Compound	Case	Theory	Remark	Distance from the Ru solute to the nearest Ir atom [Å]	Bader charge of the ruthenium solute [e]	Magnetic moment of the Ru solute (Hirshfeld) [Bohr magnetons]	Voronoi volume VV of solute Ru [Å^3]
Ru at the coincidence interface of Ir(111) with Ti-terminated TiN(111)	most stable site, one solute atom per 1.02 nm², matched at 16:13 surface cells, rotated by 13.9°, TiN strained by 0.8% and 0.8%	DFT-r2SCAN	an idealized interface, with no sites tried inside the TiN	2.67	0.37	0.00	13.9